Simulation summary

With r2SCAN+rVV10, we obtain for the reaction N2H4 → NH2* + NH2* (dissociative adsorption) on bare Pt(111) (1.07 nm² cell) (remark: a structure isn't fully relaxed) a Bader charge of the reacting Pt atom at the transition state of 0.23 e.